Calculated properties

zinc-blende GaSb (F-43m) / PET-MAD-S 1.6 (machine-learned potential) / volume 28.9 Å3/atom
HfTaCN (R3m, #160) / PET-OMat-S (machine-learned potential) / volume 11.5 Å3/atom